Calculated properties

Within vdW-DF3-opt2, Br₂GeI₂Rb₂ (I4/mmm) is found to have a mean electron mass of 0.21 electron masses.
Within r2SCAN+D3(BJ), C₁₀H₂Br₂O₂S₂ (C2/c) (remark: doubtful) is found to have a mean electron mass of 3.77 electron masses.
Pb2MgSe3 (Immm) (+3% biaxial strain in the (001) plane) was studied in GGA-PBEsol (remark: doubtful), where its mean electron mass equals 0.20 electron masses.
K₂Sb₂Se₃Te (P1) was studied in SCAN, where its mean electron mass equals 0.39 electron masses.